Simulation summary

[transition-state theory on optB88-vdW//r²SCAN+rVV10] clean Ru(0001), (cyclopentadienyl)tris(dimethylamido)hafnium adsorbed on a full inhibitor layer of butanoic acid (bound by nPrCOOH → C4H7O2* + ½ H2; 6.3 per nm²), 1.57 nm² cell (remark: not checked against measurements; with estimated vibrations): log10 of the rate constant of molecular desorption in s⁻¹ (150 °C) = 10.8, log10 of the rate constant of molecular desorption in s⁻¹ (250 °C) = 12.4
[DFT-r2SCAN] low-density amorphous InGaZnO₄ (4.75 g/cm³), O atom (bonded to 2 In and 1 Zn; 2.51 Å from the defect) at interstitial H (charge -1; as H on metal; nearest metals In at 1.9 Å, Zn at 1.9 Å, In at 2.3 Å, Ga at 3.1 Å and In at 3.3 Å) (remark: such values missed their lab check; a learned potential made the glass; usually not the lowest form at this charge; includes a lasting rearrangement of the glass): quadrupole coupling C_Q of ¹⁷O = 3.83 MHz, field-gradient asymmetry η = 0.45
[HSE06+rVV10 on r²SCAN+rVV10 geometries] one Ta adatom on free-standing monolayer 1T-PtSe₂ with one Pt vacancy (remark: the same calculation in r2SCAN+rVV10 missed its lab check; the atom pulls one of the sheet's from its place; a much deeper state that heals the lattice may be missing): binding energy (at its deepest site, against the free atom, positive if bound) = 12.48 eV
[binary-encounter-Bethe (BEB) theory on Hartree-Fock orbitals with an ωB97M-V threshold] gaseous B(SH)3, name: tris(sulfanyl)borane (remark: not checked against measurements): total electron-impact ionization cross section at 70 eV = 13.2 Å², total electron-impact ionization cross section at 100 eV = 12.4 Å², total electron-impact ionization cross section at 200 eV = 9.32 Å², total electron-impact ionization cross section at 500 eV = 5.23 Å², total electron-impact ionization cross section at 1000 eV = 3.11 Å²
[RPBE//rev-vdW-DF2] breakdown of Sc(CH₃)I₂ already adsorbed on Al/Sc-terminated Al₃Sc(111) into ScI₂* and CH₃* (remark: this method puts whole depositions too far uphill): reaction energy (each species adsorbed separately) = 0.15 eV
[r²SCAN+rVV10] SiH2(NMe2)2 adsorbed on bare Ge(100), with buckled dimers (p(2×2)), coverage 0.78 per nm², intact (remark: this method missed its lab check): adsorption energy (negative if bound) = -1.62 eV
[HSE06 (partly with r²SCAN force constants) + T-matrix and Boltzmann transport] zinc-blende GeSi (F-43m), Ca on Ge's site, ordered model, charge -2, Ca relaxed off the site, no free-carrier scattering, 1e20 defects/cm³ (remark: the same calculation in r2SCAN missed its lab check on dopants that give free carriers; from a small supercell, whose images affect the defect strongly; the real, disordered material conducts heat much less well): mean phonon-defect scattering rate (0.5 THz) = 0.083 ns⁻¹, mean phonon-defect scattering rate (1 THz) = 1.5 ns⁻¹, mean phonon-defect scattering rate (1.5 THz) = 13 ns⁻¹, mean phonon-defect scattering rate (2 THz) = 160 ns⁻¹, mean phonon-defect scattering rate (3 THz) = 160 ns⁻¹, mean phonon-defect scattering rate (4 THz) = 120 ns⁻¹
[PBE0-D3(BJ)] gaseous La(thd)3, thd: 2,2,6,6-tetramethyl-3,5-heptanedionato: dipole moment = 0.10 D, HOMO energy = -6.40 eV, theoretical HOMO-LUMO gap = 5.19 eV, zero-point energy = 2217.1 kJ/mol, standard entropy at 298 K = 1148 J/(mol K), harmonic wavenumber of the strongest infrared band = 1630 cm-1
[r²SCAN+rVV10//rev-vdW-DF2] AlH₃/Cu(111) adsorption system (remark: the same calculation in rev-vdW-DF2 missed its lab check; some starts fell apart, so it may be short-lived): adsorption energy (negative if bound) = -2.26 eV, formation energy (against Al(s) and H2(g)) = -0.71 eV
[ωB97M-V/SMD//B3LYP-D4 with 12 explicit outer waters and a learned potential's vibrations] aqueous conversion of [AgI(H2O)] (linear, singlet) to [AgI(H2O)2] (trigonal planar, singlet), balanced by liquid water (remark: not checked against measurements; unsure by about 10 kJ/mol): standard Gibbs energy change at 25 °C = 12.0 kJ/mol
[HSE06 ΔSCF on r²SCAN geometries] a-Ga₂O₃, Ga atom (neighbours O at 1.89, 1.94, 1.95 and 2.05 Å; H at 1.62 Å; nearest metal Ga at 2.73 Å; 1.62 Å from the defect) at interstitial H (charge -1; as H on metal; nearest metals Ga at 1.6 Å, Ga at 2.0 Å, Ga at 2.7 Å, Ga at 2.8 Å and Ga at 3.2 Å) (remark: not checked against measurements; a learned potential made the glass; usually not the lowest form at this charge; without the cell's charged background, about 0.2 eV higher per unit of positive charge): core-level Ga 2p binding-energy shift (relative to its element's mean in the defect-free film) = -0.19 eV
[LAK + a Boltzmann-Landauer line model] CsCl-type RhAl polycrystalline interconnect with a 1 nm dielectric liner, trench twice as deep as wide, 295 K, diffuse walls, grain length a third of the conductor's width (remark: not checked against measurements; some of the line model's inputs missed their lab checks; the grain boundaries' resistance may not be converged): resistance per length (12 nm wide trench) = 6670 Ω/μm
[r²SCAN+rVV10] vacuum-separated ZrO₂ (101) slab containing 8 cation planes and constructed from the non-centrosymmetric orthorhombic structure (space group Pca2_1), polar axis c, at +3% biaxial strain, bare (remark: not checked against measurements; it may have no barrier to the lower form; only metastable): effective coordination number in cation layer 1 (counted from the polarization's positive face) = 4.7, effective coordination number in cation layer 2 (counted from the polarization's positive face) = 6.3, effective coordination number in cation layer 3 (counted from the polarization's positive face) = 6.3, effective coordination number in cation layer 4 (counted from the polarization's positive face) = 6.0, effective coordination number in cation layer 5 (counted from the polarization's positive face) = 6.6, effective coordination number in cation layer 6 (counted from the polarization's positive face) = 6.6
[HISS] β-silicon nitride (P6₃/m), Pt_Si defect, net spin 0 μB at charge 0 and 1 μB at charge -1 (remark: this method missed its lab check): transition level above valence band (0/-1) = 2.37 eV, transition level below conduction band (0/-1) = 4.25 eV
[ωB97M-V/SMD//B3LYP-D4] the aqueous cleavage of the Si-Ge bond of Si(OSiH3)(GeH3)2-GeH3 (a cluster model of SiGe under its native oxide) by F⁻, 3 further explicit waters, etchant at 1 mol/L, associative path (remark: this method missed its lab check; ωB97M-V's barriers for Ge and SiGe are far above those from measured etch rates): Gibbs energy barrier at 25 °C (largest rise from the reactants or any minimum reached first) = 64.5 kJ/mol, log10 of the Eyring rate per bond in s⁻¹ (25 °C, 1 mol/L of etchant) = 1.5, log10 of the second-order Eyring rate constant per bond in L mol⁻¹ s⁻¹ (25 °C, dilute limit) = 1.5
[RPBE//rev-vdW-DF2] reaction Ru(Me-amd)2(CO)* → Ru(Me-amd)(CO)* + Me-amd* on Ru/Si-terminated CsCl-type RuSi(110), Me-amd: N,N'-dimethylacetamidinate (remark: this method puts whole depositions too far uphill): reaction energy (each species adsorbed separately) = -0.59 eV
[PBE0-D3(BJ)//ωB97X-D3(BJ)] Br-atom loss on electron ionization of gaseous SnCl₃Br (products: SnCl₃⁺ + Br + 2 e⁻) (remark: not checked against measurements): thermochemical threshold energy at 0 K = 11.68 eV
[PBEsol ΔSCF on r²SCAN geometries] monoclinic HfO2(010) between TiN(001) electrodes, Hf atom (bonded to 7 O at 2.06 to 2.35 Å and 1 N at 2.68 Å; 2.7 Å into the monoclinic HfO2(010) from the electrode's outer plane) in a stack (remark: atoms' shifts narrowly missed their lab check; one small model of the interface; the stack has a lower, rebuilt form; a final state screened by an electron from the metal, up to 1 eV under the poorly screened one; the oxide's binding energies are probably too high): difference of the Hf 4f binding energy from that of gaseous HfF4 (the solid's counted from the Fermi level, and the gas's from the vacuum level) = -7.87 eV
[DFT-PBEsol] H–Si(100)(2×1) with one Si–H bond per dimer atom, band of the bend of CH bonded to two C and Ru (the 5th highest in wavenumber of 6 such; 2 modes per cell) at the reacting site after the step Si-H* + RuCp2 → Si-Ru(C5H5)* + CpH, 1.2 nm² cell (remark: the product may have lower forms): harmonic wavenumber (intensity-weighted mean) = 878 cm-1
[transition-state theory on HSE06-D3(BJ)//r²SCAN+rVV10] amorphous SiO₂ with 4.1 OH/nm², reaction O-H* + SiMe3Cl → O-SiMe3* + HCl (first ligand exchange), 1.45 nm² cell (remark: r2SCAN+rVV10 missed its lab check on barriers; one patch of a glass that a learned potential made; the reference surface relaxed to a lower form): log10 of the rate of crossing the barrier in s⁻¹ (from the gas at 1 Torr, per free site, 200 °C) = -5.6, log10 of the rate of crossing the barrier in s⁻¹ (from the gas at 1 Torr, per free site, 300 °C) = -4.6, log10 of the rate of crossing the barrier in s⁻¹ (from the gas at 1 Torr, per free site, 400 °C) = -3.9, log10 of the rate constant of crossing the barrier in s⁻¹ (from the adsorbed state, 100 °C) = -7.9, log10 of the rate constant of crossing the barrier in s⁻¹ (from the adsorbed state, 200 °C) = -3.8, log10 of the rate constant of crossing the barrier in s⁻¹ (from the adsorbed state, 300 °C) = -1.2
[DFT-r2SCAN] tetragonal (P42/nmc) HfO2 with Yb on 6.25% of the cation sites and compensating vacancies on 1.56% of the O sites, stress-free, one quasi-random Hf30Yb2O63 cell (remark: the same calculation in r2SCAN+rVV10 missed its lab check; the tetragonal cell is distorted, and is tetragonal only on average; functionals disagree widely): mean static permittivity (at fixed strain) = 38.0, lowest principal static permittivity (at fixed strain) = 20.2, middle principal static permittivity (at fixed strain) = 38.8, highest principal static permittivity (at fixed strain) = 55.1
[PBE0-D3(BJ)//ωB97X-D3(BJ)] gas-phase CrO₂F fragmenting into CrO₂ and atomic fluorine (remark: not checked against measurements; the double hybrid and the other functionals disagree): bond dissociation energy at 0 K = 4.74 eV
[DFT-r2SCAN] wurtzite GaN with Lu on 50% of the cation sites, stress-free, one quasi-random Ga24Lu24N48 cell (remark: not checked against measurements): electromechanical coupling kt² = 19.9 %
[PBEsol on rescaled r²SCAN geometries] orthorhombic titanium disilicide (TiSi₂) (Cmcm), Oᵢ migration (remark: not checked against measurements; reaching this path from the most stable site may cost more): migration barrier for diffusion within the (010) plane (without zero-point energy) = 0.69 eV, migration barrier for diffusion within the (010) plane (with zero-point energy from r2SCAN) = 0.67 eV
[a collision-limit estimate on CCSD(T)//PBE0-D3(BJ)] gas-phase reaction SbH2(SMe) → SbH2 + SMe (remark: not checked against measurements): log10 of an upper bound on the high-pressure rate constant in s⁻¹ (200 °C) = -7.4, log10 of an upper bound on the high-pressure rate constant in s⁻¹ (300 °C) = -3.1, log10 of an upper bound on the high-pressure rate constant in s⁻¹ (400 °C) = 0.0
[HSE06-D3(BJ)//r²SCAN+rVV10] amorphous HfO₂ with 6.7 OH/nm², reaction [C2H5O]* + Ru(tmm)(CO)3 → [C2H5O]Ru(tmm)(CO)2* + CO (Ru(tmm)(CO)3 = tricarbonyl(trimethylenemethane)ruthenium) at a full inhibitor layer of ethanol (bound by EtOH + OH* → C2H5O* + H2O; 5.9 per nm²), less one molecule per cell,, 1.19 nm² cell (remark: not checked against measurements; a higher saddle may lie on the way; from a constrained structure, not a true saddle; one patch of a glass that a learned potential made; the constraint may raise the top): transition-state energy (relative to the separated reactants) = 2.78 eV, activation barrier (from the adsorbed state) = 3.47 eV
[r²SCAN + defect scattering theory] Al3Nb (I4/mmm), Mg on Al's site, the 2b Al site, D022 structure (remark: not checked against measurements; only the initial slope, as a whole at.% may add far less; may not be converged with the cell's size): residual resistivity in the dilute limit (averaged over directions) = 16.1 μΩ cm per at.%, residual resistivity in the dilute limit (along a) = 15.8 μΩ cm per at.%, residual resistivity in the dilute limit (along c) = 16.6 μΩ cm per at.%
[r²SCAN+rVV10] amorphous TiO2 with 4.1 OH per nm², carrying the product of O-H* + Ru(PhEt)(Et-chd) → O-Ru(PhEt)(Et-chd·H)*, H2 adsorbed, 1.46 nm² cell (remark: one patch of a glass that a learned potential made; the precursor's own reaction is doubtful): change in the cell's dipole moment on adsorption (positive if its positive end points outward) = 0.00 e Å, zero-point correction to the adsorption energy = 0.05 eV, harmonic entropy of adsorption (250 °C, 1 bar) = -69 J/(mol K)
[transition-state theory on optB88-vdW//r²SCAN+rVV10 (no better than guessing on published processes)] bare Ru(0001) as against amorphous HfO₂ with 6.7 × 10¹⁴ OH/cm², initial uptake of (cyclopentadienyl)tris(dimethylamido)hafnium after the inhibitor (dimethylamino)trimethylsilane (100 Pa; a layer with a one-molecule gap in each cell wherever it stays), precursor at 10 Pa (remark: r2SCAN+rVV10 missed its lab check on sticking probabilities; first steps on ideal surfaces, not a film's selectivity; one patch of a glass that a learned potential made; the limits are for a further step that takes 1 s or no time; this approach missed its lab check on selectivity; uptake on HfO2 is rough): lower limit of log10 of the uptake rate on Ru(0001) over that on HfO2 (150 °C) = 0.0, upper limit of log10 of the uptake rate on Ru(0001) over that on HfO2 (150 °C) = 4.2
[B2GP-PLYP-D3(BJ)//ωB97X-D3(BJ)] gas-phase dissociation InH(OEt) → InH + OEt (remark: not checked against measurements; a structure keeps a stray imaginary mode): bond dissociation energy at 0 K = 1.85 eV
[ωB97M-V without VV10//ωB97X-D3(BJ)] gaseous MgBr, name: magnesium monobromide (remark: not checked against measurements): mean static electronic polarizability = 10.5 Å³
[DFT-r2SCAN] a-In₂O₃, O atom (bonded to 4 In; 3.25 Å from the defect) at an O vacancy holding one H (charge +1; as H on metal; the missing O was bonded to 3 In; nearest metals In at 2.3 Å, In at 2.7 Å, In at 2.8 Å, In at 2.8 Å and In at 3.6 Å) (remark: such values missed their lab check; a learned potential made the glass): quadrupole coupling C_Q of ¹⁷O = 4.32 MHz, field-gradient asymmetry η = 0.29